An Y atom occupying a Zr lattice site in monoclinic ZrO2 (P21/c) (charge 0, spin 1/2, about C1 symmetry, nucleus: Zr with 7 O at 2.06 to 2.19 Å, 2.19 Å from the atom with the most spin) was studied in r2SCAN on HSE06 geometries (remark: a lower, rearranged state exists), where its ⁹¹Zr quadrupole coupling constant C_Q equals -24.6 MHz and its atomic spin population (Voronoi partitioning) equals -0.016 electrons.